Computed values

Ga5MoSc2 in I4mm was studied in r2SCAN meta-GGA, where its free-carrier plasma frequency equals 3.07 eV, its square root of the mean-square Fermi velocity equals 3.66 ×10⁵ m/s, its figure of merit ρ_0λ equals 21.3 ×10⁻¹⁶ Ω m², its smallest intraband plasma frequency equals 2.92 eV, its maximum Drude plasma frequency equals 3.15 eV and its resistivity scaling figure of merit ρλ for the best axis equals 20.4 ×10⁻¹⁶ Ω m².
Within r2SCAN meta-GGA, Ca3Sn12Y in P4/mmm is found to have a free-carrier plasma frequency of 4.89 eV, a square root of the mean-square Fermi velocity of 8.15 ×10⁵ m/s, a figure of merit ρ_0λ of 18.1 ×10⁻¹⁶ Ω m², a smallest intraband plasma frequency of 4.88 eV, a maximum Drude plasma frequency of 4.89 eV and a resistivity scaling figure of merit ρλ for the best axis of 18.0 ×10⁻¹⁶ Ω m².
Al2C3Th2 in Pnnm was studied in r2SCAN meta-GGA, where its free-carrier plasma frequency equals 0.47 eV, its square root of the mean-square Fermi velocity equals 1.67 ×10⁵ m/s, its figure of merit ρ_0λ equals 401 ×10⁻¹⁶ Ω m², its smallest intraband plasma frequency equals 0.29 eV, its maximum Drude plasma frequency equals 0.62 eV and its resistivity scaling figure of merit ρλ for the best axis equals 259 ×10⁻¹⁶ Ω m².
DyOs2Si2 in I4/mmm was studied in r2SCAN meta-GGA, where its free-carrier plasma frequency equals 4.86 eV, its square root of the mean-square Fermi velocity equals 5.47 ×10⁵ m/s, its figure of merit ρ_0λ equals 11.9 ×10⁻¹⁶ Ω m², its smallest intraband plasma frequency equals 4.41 eV, its maximum Drude plasma frequency equals 5.66 eV and its resistivity scaling figure of merit ρλ for the best axis equals 9.09 ×10⁻¹⁶ Ω m².
Ba2LaPd4Sn3 in P-4m2 was studied in r2SCAN meta-GGA, where its free-carrier plasma frequency equals 2.88 eV, its square root of the mean-square Fermi velocity equals 3.91 ×10⁵ m/s, its figure of merit ρ_0λ equals 25.3 ×10⁻¹⁶ Ω m², its smallest intraband plasma frequency equals 1.45 eV, its maximum Drude plasma frequency equals 3.38 eV and its resistivity scaling figure of merit ρλ for the best axis equals 18.3 ×10⁻¹⁶ Ω m².
Cu8Ni4Sc in I4/mmm was studied in r2SCAN meta-GGA, where its free-carrier plasma frequency equals 3.98 eV, its square root of the mean-square Fermi velocity equals 3.91 ×10⁵ m/s, its figure of merit ρ_0λ equals 13.2 ×10⁻¹⁶ Ω m², its smallest intraband plasma frequency equals 3.97 eV, its maximum Drude plasma frequency equals 3.99 eV and its resistivity scaling figure of merit ρλ for the best axis equals 12.7 ×10⁻¹⁶ Ω m².
Within r²SCAN+rVV10, BiLa4SSe2 in Imma is found to have a free-carrier plasma frequency of 2.71 eV, a square root of the mean-square Fermi velocity of 4.07 ×10⁵ m/s, a figure of merit ρ_0λ of 29.6 ×10⁻¹⁶ Ω m², a smallest intraband plasma frequency of 2.67 eV, a maximum Drude plasma frequency of 2.75 eV and a resistivity scaling figure of merit ρλ for the best axis of 29.1 ×10⁻¹⁶ Ω m².
FeInY2 in P4/mmm was studied in r2SCAN meta-GGA, where its free-carrier plasma frequency equals 3.81 eV, its square root of the mean-square Fermi velocity equals 4.30 ×10⁵ m/s, its figure of merit ρ_0λ equals 17.9 ×10⁻¹⁶ Ω m², its smallest intraband plasma frequency equals 2.99 eV, its maximum Drude plasma frequency equals 4.16 eV and its resistivity scaling figure of merit ρλ for the best axis equals 14.8 ×10⁻¹⁶ Ω m².
Within r2SCAN meta-GGA, Sc2CoGa8 in P4/mmm is found to have a free-carrier plasma frequency of 4.92 eV, a square root of the mean-square Fermi velocity of 7.06 ×10⁵ m/s, a figure of merit ρ_0λ of 15.0 ×10⁻¹⁶ Ω m², a smallest intraband plasma frequency of 3.55 eV, a maximum Drude plasma frequency of 5.48 eV and a resistivity scaling figure of merit ρλ for the best axis of 12.5 ×10⁻¹⁶ Ω m².
Fe2IrSi in Immm was studied in r2SCAN meta-GGA, where its free-carrier plasma frequency equals 5.31 eV, its square root of the mean-square Fermi velocity equals 5.64 ×10⁵ m/s, its figure of merit ρ_0λ equals 11.0 ×10⁻¹⁶ Ω m², its smallest intraband plasma frequency equals 4.30 eV, its maximum Drude plasma frequency equals 6.20 eV and its resistivity scaling figure of merit ρλ for the best axis equals 8.06 ×10⁻¹⁶ Ω m².
Within r2SCAN meta-GGA, La5Sn3Sr in P63/mcm is found to have a free-carrier plasma frequency of 2.26 eV, a square root of the mean-square Fermi velocity of 3.48 ×10⁵ m/s, a figure of merit ρ_0λ of 35.5 ×10⁻¹⁶ Ω m², a smallest intraband plasma frequency of 1.64 eV, a maximum Drude plasma frequency of 3.15 eV and a resistivity scaling figure of merit ρλ for the best axis of 18.8 ×10⁻¹⁶ Ω m².
Within r2SCAN meta-GGA, PdRhSb4 in P21/c is found to have a free-carrier plasma frequency of 3.14 eV, a square root of the mean-square Fermi velocity of 4.21 ×10⁵ m/s, a figure of merit ρ_0λ of 23.6 ×10⁻¹⁶ Ω m², a smallest intraband plasma frequency of 2.81 eV, a maximum Drude plasma frequency of 3.45 eV and a resistivity scaling figure of merit ρλ for the best axis of 21.2 ×10⁻¹⁶ Ω m².
Ga5Ge3Sr2 in P-4m2 was studied in r2SCAN meta-GGA, where its free-carrier plasma frequency equals 5.41 eV, its square root of the mean-square Fermi velocity equals 9.87 ×10⁵ m/s, its figure of merit ρ_0λ equals 18.2 ×10⁻¹⁶ Ω m², its smallest intraband plasma frequency equals 1.33 eV, its maximum Drude plasma frequency equals 6.56 eV and its resistivity scaling figure of merit ρλ for the best axis equals 12.6 ×10⁻¹⁶ Ω m².
Within r2SCAN meta-GGA, MnRu3Ga2 in Cmmm is found to have a free-carrier plasma frequency of 4.31 eV, a square root of the mean-square Fermi velocity of 4.70 ×10⁵ m/s, a figure of merit ρ_0λ of 13.9 ×10⁻¹⁶ Ω m², a smallest intraband plasma frequency of 3.17 eV, a maximum Drude plasma frequency of 5.36 eV and a resistivity scaling figure of merit ρλ for the best axis of 8.89 ×10⁻¹⁶ Ω m².
Within r²SCAN+rVV10, IrLa6S2Se3 in C2/m is found to have a free-carrier plasma frequency of 2.31 eV, a square root of the mean-square Fermi velocity of 3.29 ×10⁵ m/s, a figure of merit ρ_0λ of 33.3 ×10⁻¹⁶ Ω m², a smallest intraband plasma frequency of 1.95 eV, a maximum Drude plasma frequency of 2.80 eV and a resistivity scaling figure of merit ρλ for the best axis of 24.7 ×10⁻¹⁶ Ω m².
Within r2SCAN meta-GGA, Au2CuMg in P4/mmm is found to have a free-carrier plasma frequency of 8.49 eV, a square root of the mean-square Fermi velocity of 12.3 ×10⁵ m/s, a figure of merit ρ_0λ of 8.65 ×10⁻¹⁶ Ω m², a smallest intraband plasma frequency of 7.64 eV, a maximum Drude plasma frequency of 8.89 eV and a resistivity scaling figure of merit ρλ for the best axis of 8.04 ×10⁻¹⁶ Ω m².